| Compound | Symmetry | System | Theory | Remark | Result |
|---|---|---|---|---|---|
| cubic MgNi2Ta | No. 225 | in the unit cell of MgTaRu2 | r2SCAN+rVV10 | - | near-Fermi-level density of states (DOS, window half-width ≈ 0.2 eV) 0.875 states/eV per atom; mean Fermi velocity ⟨v_F⟩ 3.324 10⁵ m/s; maximum local spin moment 0.000 Bohr magnetons |
| rhombohedral IrRu3Sc2 | No. 166 | in the unit cell of Sc2Fe3Ir | HSE | - | near-Fermi-level density of states (DOS, window half-width ≈ 0.2 eV) 0.533 states/eV per atom |
| tetragonal InNi6Ti | No. 123 | - | BEEF-vdW | - | near-Fermi-level density of states (DOS, window half-width ≈ 0.2 eV) 0.868 states/eV per atom |
| orthorhombic MoPd3 | No. 59 | - | HSE | - | near-Fermi-level density of states (DOS, window half-width ≈ 0.2 eV) 0.520 states/eV per atom; G_VRH 81.07 GPa; Hill Young's modulus E_H 217.9 GPa; polycrystalline Poisson's ratio ν (Hill average) 0.344; longitudinal acoustic velocity (polycrystalline average) 5.381 km/s; isotropic aggregate V_S 2.625 km/s |
| hexagonal Ni3Si2Zr | No. 191 | - | GGA-PBEsol | - | near-Fermi-level density of states (DOS, window half-width ≈ 0.2 eV) 1.008 states/eV per atom; spin polarization near the Fermi level -8.57 %; G_VRH 98.26 GPa; Hill Young's modulus E_H 252.6 GPa; C11 302.5 GPa; C12 124.0 GPa |
| monoclinic HfSe4Ti | No. 10 | (100) plane strained biaxially by +2% | optB88-vdW | - | near-Fermi-level density of states (DOS, window half-width ≈ 0.2 eV) 0.165 states/eV per atom; strain-induced change in total energy 7.353 meV per atom; mean biaxial stress (tension positive) 2.436 GPa |
| hexagonal Ga2MnSn6 | No. 189 | - | HSE | not the ground state | near-Fermi-level density of states (DOS, window half-width ≈ 0.2 eV) 0.435 states/eV per atom; maximum local spin moment 4.341 Bohr magnetons |
| cubic O3Re | - | under uniaxial strain of +1.5% in the [111] direction | HSE | - | near-Fermi-level density of states (DOS, window half-width ≈ 0.2 eV) 0.174 states/eV per atom; mean Fermi velocity ⟨v_F⟩ 10.82 10⁵ m/s |